First-principles data

r²SCAN predicts that Li5SiSb4 in C2/m has a ΔEf of -0.36 eV per atom.